bare W(110), B atom (bonded to 3 Cl, and to 3 W of the surface) of intact adsorbed BCl3, coverage 0.88 per nm² by r2SCAN ΔSCF on r2SCAN+rVV10 geometries (remark: its lab check passed, but had no case like this; at best metastable, as a reacted form is lower) -> core-level B 1s binding energy (from the Fermi level, calibrated to one measured line) 191.78 eV
bare Ru(0001), B atom (in BCl2; bonded to 2 Cl, and to 3 Ru of the surface) of reacted BCl3 (split into BCl2 (on Ru) and Cl (on Ru)), coverage 0.99 per nm² by PBEsol ΔSCF on r2SCAN+rVV10 geometries (remark: its lab check passed, but had no case like this; other products may be lower) -> core-level B 1s binding energy (from the Fermi level, calibrated to one measured line) 190.36 eV
amorphous InGaZnO4 with 6.9 OH per nm², B atom (bonded to 3 Cl, and to O of the surface) of intact adsorbed BCl3, coverage 0.86 per nm² by HSE06 ΔSCF on r2SCAN+rVV10 geometries (remark: its lab check passed, but had no case like this; one small patch, and a learned potential made the glass; the surface is metastable, as it has a lower form; a bond of the surface opens) -> core-level B 1s binding energy (from the vacuum level of the adsorbate-free surface, calibrated to one measured line) 197.51 eV
pristine NiSi(010) in the Pnma setting with b as the smallest lattice parameter, B atom (in B2H5; bonded to 4 H and B) of reacted B2H6 (split into B2H5 (on Ni and Si) and H (on Si)), coverage 0.89 × 10¹⁴ cm⁻² by r2SCAN ΔSCF on r2SCAN+rVV10 geometries (remark: its lab check passed, but had no case like this; the thin slab distorts; the surface is metastable, as it has a lower form; other products may be lower) -> core-level B 1s binding energy (from the Fermi level, calibrated to one measured line) 189.24 eV
α-cristobalite SiO2(101) with 4.9 single silanols per nm², B atom (in B2H5; bonded to 4 H and B) of the adsorbed product of the step O-H* + B2H6 → O-B2H5* + H2, coverage 0.61 per nm² by PBEsol ΔSCF on r2SCAN+rVV10 geometries (remark: its lab check passed, but had no case like this; the product may have lower forms) -> core-level B 1s binding energy (from the vacuum level of the adsorbate-free surface, calibrated to one measured line) 195.70 eV
a-Al2O3 with OH coverage of 7.2 nm⁻², B atom (bonded to 3 H, and to O of the surface) of intact adsorbed BH3, coverage 0.90 × 10¹⁴ cm⁻² by PBEsol ΔSCF on r2SCAN+rVV10 geometries (remark: its lab check passed, but had no case like this; one small patch, and a learned potential made the glass; the surface is metastable, as it has a lower form; a bond of the surface opens) -> core-level B 1s binding energy (from the vacuum level of the adsorbate-free surface, calibrated to one measured line) 194.02 eV
clean (001)-oriented C54 TiSi2 surface, B atom (bonded to 3 Cl, and to Si of the surface) of intact adsorbed BCl3, coverage 0.64 × 10¹⁴ cm⁻² by r2SCAN ΔSCF on r2SCAN+rVV10 geometries (remark: its lab check passed, but had no case like this; the thin slab distorts; the surface is metastable, as it has a lower form) -> core-level B 1s binding energy (from the Fermi level, calibrated to one measured line) 191.53 eV
bare (10-10) face of AlN, B atom (in BCl2; bonded to 2 Cl, and to N of the surface) of reacted BCl3 (split into BCl2 (on Al and N) and Cl (on Al)), coverage 1.08 × 10¹⁴ cm⁻² by r2SCAN ΔSCF on r2SCAN+rVV10 geometries (remark: its lab check passed, but had no case like this; other products may be lower; less sure, as electrons probably drifted into a level that the hole pulls down) -> core-level B 1s binding energy (from the vacuum level of the adsorbate-free surface, calibrated to one measured line) 198.06 eV
germanium (100) surface (2×1) whose dimers each carry one hydrogen atom and one OH group, with all the groups on the same side of the row, B atom (in BCl2; bonded to 2 Cl, and to O of the surface) of the adsorbed product of the step O-H* + BCl3 → O-BCl2* + HCl, coverage 0.78 × 10¹⁴ cm⁻² by HSE06 ΔSCF on r2SCAN+rVV10 geometries (remark: its lab check passed, but had no case like this; the product may have lower forms; less sure, as electrons probably drifted into a level that the hole pulls down) -> core-level B 1s binding energy (from the vacuum level of the adsorbate-free surface, calibrated to one measured line) 197.26 eV
gaseous boron tribromide (BBr3), B atom (bonded to 3 Br), isolated gas-phase molecule by r2SCAN ΔSCF on r2SCAN+rVV10 geometries -> core-level B 1s binding energy (from the vacuum level, calibrated to one measured line) 199.28 eV, core-level B 1s binding-energy shift (relative to B bonded to 3 Cl in gaseous BCl3) -0.70 eV, initial-state part of the B 1s shift (relative to B bonded to 3 Cl in gaseous BCl3) -0.08 eV, final-state (screening) part of the B 1s shift (relative to B bonded to 3 Cl in gaseous BCl3) -0.62 eV
pristine Cu(111), B atom (bonded to 2 Cl, and to 2 Cu of the surface) of intact adsorbed BCl2, coverage 1.14 × 10¹⁴ cm⁻² by RPBE ΔSCF on r2SCAN+rVV10 geometries (remark: its lab check passed, but had no case like this) -> core-level B 1s binding energy (from the Fermi level, calibrated to one measured line) 190.49 eV
pristine Mo(110), B atom (bonded to 3 F, and to 3 Mo of the surface) of intact adsorbed BF3, coverage 0.89 × 10¹⁴ cm⁻² by PBEsol ΔSCF on r2SCAN+rVV10 geometries (remark: its lab check passed, but had no case like this) -> core-level B 1s binding energy (from the Fermi level, calibrated to one measured line) 192.81 eV
amorphous Si3N4 bearing 4.3 NH2 groups and 4.3 NH groups per square nanometer, B atom (in B2H6; bonded to 4 H) of reacted B2H6 (rearranged), coverage 0.86 × 10¹⁴ cm⁻² by r2SCAN ΔSCF on r2SCAN+rVV10 geometries (remark: its lab check passed, but had no case like this; one small patch, and a learned potential made the glass; the surface is metastable, as it has a lower form; other products may be lower) -> core-level B 1s binding energy (from the vacuum level of the adsorbate-free surface, calibrated to one measured line) 192.33 eV
pristine Rh(111), B atom (in BCl2; bonded to 2 Cl, and to 2 Rh of the surface) of reacted BCl3 (split into BCl2 (on Rh) and Cl (on Rh)), coverage 1.01 × 10¹⁴ cm⁻² by PBEsol ΔSCF on r2SCAN+rVV10 geometries (remark: its lab check passed, but had no case like this; other products may be lower) -> core-level B 1s binding energy (from the Fermi level, calibrated to one measured line) 190.21 eV
silicon (100) surface in the 2×1 reconstruction with one fluorine atom bonded to each dimer atom, B atom (in BCl2; bonded to 2 Cl, and to F of the surface) of reacted BCl3 (split into BCl2F (with F from the slab, with no bond to the surface) and Cl (on Si)), coverage 0.85 × 10¹⁴ cm⁻² by PBEsol ΔSCF on r2SCAN+rVV10 geometries (remark: its lab check passed, but had no case like this; other products may be lower; less sure, as electrons probably drifted into a level that the hole pulls down) -> core-level B 1s binding energy (from the vacuum level of the adsorbate-free surface, calibrated to one measured line) 199.81 eV